Calculated properties

PBE run on LaYAl2O6 (R32), +1.2% biaxial strain in the (0001) plane finished: elastic strain energy = 3.955 meV/atom, average of the two in-plane principal stresses (tension taken as positive) = 5.108 GPa
MACE-MPA-0 (machine-learned potential) run on MnFeIn4O8 (F-43m), +2% biaxial strain in the (001) plane, other dimensions held (remark: not the ground state) finished: elastic strain energy = 9.545 meV/atom, average of the two in-plane principal stresses (tension taken as positive) = 5.243 GPa
PBE run on Na2TaNbO6 (No. 38), uniaxial ε_[010] = +2.4%, ε_⊥ = 0 finished: elastic strain energy = 5.114 meV/atom, uniaxial stress σ (positive in tension) = 5.369 GPa
MACE-MPA-0 (machine-learned potential) run on RbSn2PCl6 (No. 123), +2.4% isotropic strain within the (100) plane finished: elastic strain energy = 6.459 meV/atom, average of the two in-plane principal stresses (tension taken as positive) = 1.273 GPa
PBE run on ordered Mg0.875Zn0.125O (No. 10), biaxially strained by +3% in the (010) plane, cell otherwise fixed finished: elastic strain energy = 18.92 meV/atom, average of the two in-plane principal stresses (tension taken as positive) = 10.16 GPa
MACE-MPA-0 (machine-learned potential) run on TaNbVN3 (No. 6), +2.4% isotropic strain within the (100) plane finished: elastic strain energy = 21.79 meV/atom, average of the two in-plane principal stresses (tension taken as positive) = 13.85 GPa
PET-MAD-S 1.6 (machine-learned potential) run on Ge3C (No. 156), +1.5% shear, axes [1-100] and [0001] finished: elastic strain energy = 0.633 meV/atom, shear stress τ = 0.822 GPa
r2SCAN run on SnSi11 (No. 21), -0.8% isotropic strain within the (001) plane (remark: doubtful) finished: elastic strain energy = 1.492 meV/atom
PBE run on W2MoSi6 (C222), +2.4% biaxial strain in the (100) plane finished: elastic strain energy = 22.61 meV/atom, average of the two in-plane principal stresses (tension taken as positive) = 10.63 GPa
LDA run on cubic perovskite cesium cadmium fluoride (No. 221), -2.4% isotropic strain within the (001) plane finished: elastic strain energy = 10.15 meV/atom, average of the two in-plane principal stresses (tension taken as positive) = -4.212 GPa
CHGNet 0.3.0 (machine-learned potential) run on GeSi2O6 (No. 5), -3% isotropic strain within the (001) plane finished: elastic strain energy = 4.849 meV/atom, average of the two in-plane principal stresses (tension taken as positive) = -1.849 GPa
r2SCAN run on SnMgO2, two-dimensional crystal, isotropic in-plane strain of -2% finished: elastic strain energy = 4.007 meV/atom, average in-plane stress (tensile positive) = -2.043 N/m
PET-OMAD-S (machine-learned potential) run on WCrO6 (No. 4), +5.4% shear, axes [001] and [100] finished: elastic strain energy = 6.177 meV/atom, shear stress τ = 2.836 GPa
PBE run on rubidium hexafluoroplatinate(IV) (Rb2PtF6) (No. 164), +1.5% shear, axes [11-20] and [1-100] finished: elastic strain energy = 0.157 meV/atom, shear stress τ = 0.191 GPa
PBE run on CaMgB8 (No. 31), -0.5% isotropic strain within the (001) plane finished: elastic strain energy = 0.527 meV/atom, average of the two in-plane principal stresses (tension taken as positive) = -1.677 GPa
MACE-MPA-0 (machine-learned potential) run on TaNbN2 (C2/m), -1.5% biaxial strain in the (001) plane finished: elastic strain energy = 10.00 meV/atom, average of the two in-plane principal stresses (tension taken as positive) = -10.08 GPa
PET-MAD-S 1.6+D3(BJ) (machine-learned potential) run on HfZrGeSiO8 (No. 82), +0.8% isotropic strain within the (001) plane finished: elastic strain energy = 2.013 meV/atom, average of the two in-plane principal stresses (tension taken as positive) = 3.972 GPa
SevenNet-l3i5 (machine-learned potential) run on MgCr4S8 (No. 160), [11-20] axis strained uniaxially by +4.5% (remark: doubtful) finished: elastic strain energy = 7.976 meV/atom, uniaxial stress σ (positive in tension) = 3.072 GPa
PET-MAD-S 1.6 (machine-learned potential) run on Ti3Nb2Al3 (No. 193), -0.75% isotropic strain within the (10-10) plane finished: elastic strain energy = 1.401 meV/atom, average of the two in-plane principal stresses (tension taken as positive) = -1.661 GPa
r2SCAN run on Y3In2Al2GaN8 (Cm), -2.4% uniaxial strain along [100] finished: elastic strain energy = 5.221 meV/atom, uniaxial stress σ (positive in tension) = -6.161 GPa
PET-OMat-S (machine-learned potential) run on BaSrMo2O6 (No. 123), -2.4% isotropic strain within the (001) plane finished: elastic strain energy = 10.75 meV/atom, average of the two in-plane principal stresses (tension taken as positive) = -5.902 GPa
PET-MAD-S 1.6 (machine-learned potential) run on Cu2CdTiS4 (No. 121), biaxially strained by -2.25% in the (110) plane, cell otherwise fixed finished: elastic strain energy = 11.26 meV/atom, average of the two in-plane principal stresses (tension taken as positive) = -4.252 GPa
PBEsol run on Ba3Ti2SnO9 (No. 35), [010] axis strained uniaxially by -1.2% finished: elastic strain energy = 1.691 meV/atom, uniaxial stress σ (positive in tension) = -3.269 GPa
r2SCAN+rVV10 run on h-BN (P63/mmc), +2.4% biaxial strain in the (0001) plane, other dimensions held finished: elastic strain energy = 33.37 meV/atom, average of the two in-plane principal stresses (tension taken as positive) = 24.24 GPa
MACE-MPA-0 (machine-learned potential) run on Ba3ZrTi2O9 (P4/mmm), +3% shear strain between [110] and [001] (remark: doubtful: the cells may differ in a second way, such as a distortion that only some of them made, so their differences needn't come from the stated change) finished: elastic strain energy = -8.187 meV/atom
PET-OMat-S (machine-learned potential) run on In5AlAs6 (No. 8), [100] axis strained uniaxially by +3% finished: elastic strain energy = 6.312 meV/atom, uniaxial stress σ (positive in tension) = 2.308 GPa
r2SCAN run on PbSrTi2O6 (Fm-3m), +1% uniaxial strain along [001] finished: elastic strain energy = 0.892 meV/atom, uniaxial stress σ (positive in tension) = 2.577 GPa
AM05 run on TaSbO5 (No. 10), +0.8% isotropic strain within the (001) plane (remark: doubtful: it includes the strain energy of another functional's geometry) finished: elastic strain energy = 4.750 meV/atom
PET-OMAD-S (machine-learned potential) run on BST50 (BaSrTi2O6) (No. 6), biaxially strained by +1.6% in the (100) plane, cell otherwise fixed finished: elastic strain energy = 5.822 meV/atom, average of the two in-plane principal stresses (tension taken as positive) = 4.501 GPa
PBEsol run on alpha-silicon nitride, -1% isotropic strain within the (10-10) plane finished: elastic strain energy = 3.064 meV/atom, average of the two in-plane principal stresses (tension taken as positive) = -4.687 GPa
CHGNet 0.3.0 (machine-learned potential) run on rhombohedral Ni3Se2 (R32), -1% biaxial strain in the (0001) plane finished: elastic strain energy = 1.182 meV/atom, average of the two in-plane principal stresses (tension taken as positive) = -1.202 GPa
PET-OMAD-S (machine-learned potential) run on Cu4AlGa3O8 (P-3m1), +2.4% biaxial strain in the (0001) plane, other dimensions held finished: elastic strain energy = 12.09 meV/atom, average of the two in-plane principal stresses (tension taken as positive) = 7.160 GPa